With GGA-PBE, we obtain for hexagonal Co₆MgSi₆ [#191] an E_f of -0.46 eV per atom.
Calculations on CoFeVO5 [C2/m] with r2SCAN+U yield an E_f of -1.89 eV per atom.
With r2SCANh, we obtain for tetrarooseveltite (bismuth arsenate) an E_f of -1.42 eV per atom. Experiment gives BiAsO4 (phase not stated) a formation enthalpy of -795.21 kJ/mol (298.15 K).
With GGA-PBE, we obtain for cubic PtSbP [#198] an E_f of -0.52 eV per atom.
With GGA-PBEsol, we obtain for tetragonal lanthanum aluminum germanide (LaAlGe) [#109] an E_f of -0.74 eV per atom.
Calculations on SrCaCuH6 [P63mc] with GGA-PBEsol yield an E_f of -0.35 eV per atom.
With r²SCAN, we obtain for monoclinic Cu₂SmO₄ [#15] an E_f of -1.88 eV per atom.
With GGA-PBE, we obtain for rhombohedral BiY₃Te₃ [#160] an E_f of -1.22 eV per atom.